Computed values

According to harmonic transition-state theory on RPBE//rev-vdW-DF2, the reaction chd* → cyclo[CH2CHCHCHCHCH]* + H* on Mo(110) precovered with 2.3 (Cp) per nm² (1.75 nm² cell, chd: 1,3-cyclohexadiene) (remark: may be too fast, as any rise to the separated fragments isn't counted; the reactant is unbound in this method, so this means little) has a log10 k_fwd (s⁻¹) at 200 °C of 11.8, a log10 k_fwd (s⁻¹) at 300 °C of 12.1 and a log10 k_fwd (s⁻¹) at 400 °C of 12.3.

At the HISS level, Cu_La in hexagonal La2O3 (#164) (μ_tot(q = +2) = 2 μB, μ_tot(q = +1) = 1 μB) (remark: it has rearranged away from the named sites; the same atoms are lower as another defect; such values missed their lab check) shows a luminescence band width at 0 K for capture of an electron by the defect with charge +2 of 0.48 eV.

According to r2SCAN+rVV10, Ta on Pb's site in rock-salt PbSe (Fm-3m) has a net atomic charge of Ta from Bader analysis, defect charge state +3 of 1.97 e.

At the LDA on r2SCAN+rVV10 geometries level, a ferroelectric o-phase (Pca21) Hf0.5Zr0.5O2 (001) layer between two grounded O-terminated IrO2 (100) contacts (8 cation planes thick, ordered alloy, rutile IrO2 strained to fit the film, abrupt single-domain model, polarization counted from cubic fluorite, with 1/2 N added for each outermost cation at its top interface) (remark: not checked against measurements; an electrode reconstructed; such voltages were far off in lab checks, mostly with the wrong sign) shows a built-in potential at zero displacement field (top minus bottom electron barrier) of 0.38 V.